Computed values

H-decorated Pt_Si near the interface of a HfO₂/SiO₂ stack on Si₀.₇₅Ge₀.₂₅(001) strained to the Si lattice, 3.1 Å below interface 1 on the Si₀.₇₅Ge₀.₂₅ side, top SiO₂/Si₀.₇₅Ge₀.₂₅(001) interface | r²SCAN (remark: one site in one model; shallow levels aren't counted) | stable charge with the Fermi level at the VBM of Si0.75Ge0.25: 0.00 e | stable charge with the Fermi level at the CBM of Si0.75Ge0.25: -1 e